First-principles data

DD-PBE0 on HSE06 geometries gives N on O's site next to a vacancy of O in MgO [Fm-3m] (charge 0, spin 1/2, about C2v symmetry, nucleus: Mg with 5 O at 2.02 to 2.09 Å, with the most spin, mean of 2 alike) a ²⁵Mg nuclear quadrupole coupling constant of 5.67 MHz and an atomic spin population (Voronoi partitioning) of 0.141 electrons. rev-vdW-DF2//r2SCAN+rVV10 predicts that the reaction F(g) → F(surface) on Ir(111) carrying 0.25 ML fcc-site O in a (2×2) overlayer, with 7.9 F atoms per nm² adsorbed (in-plane supercell area: 1.02 nm2) (remark: r2SCAN+rVV10 missed its lab check; a rebuilt layer, which a real surface needn't reach) has an average ΔE of reaction over the coverage range from zero to the present coverage of -3.42 eV. transition-state theory on r2SCAN+rVV10 predicts that a single cobalt adatom on cobalt (0001) with a quarter-monolayer oxygen coverage (remark: not checked against measurements; the added element's arrangement is assumed; the prefactor is assumed, and may be tenfold off) has a site-to-site jump frequency per path along the easiest direction at 25 °C of 15 s⁻¹, a site-to-site jump frequency per path along the easiest direction at 100 °C of 4000 s⁻¹, a site-to-site jump frequency per path along the easiest direction at 250 °C of 2.6e+06 s⁻¹ and a site-to-site jump frequency per path along the easiest direction at 400 °C of 9.9e+07 s⁻¹. r2SCAN ΔSCF predicts that Si on B's site next to Si on B's site in cubic BAs [F-43m] (charge 0, atom: As with 2 B at 1.99 Å and 2 Si at 2.27 to 2.28 Å, 2.3 Å from the defect) (remark: such values missed their lab check; one k-point can split like atoms by about 0.3 eV) has a ΔEB(As 3d) relative to the perfect crystal of -0.57 eV, an As 3d initial-state CLS vs. defect-free bulk of -0.29 eV and a ΔEB(As 3d) due to final-state effects (vs. the pristine host) of -0.28 eV.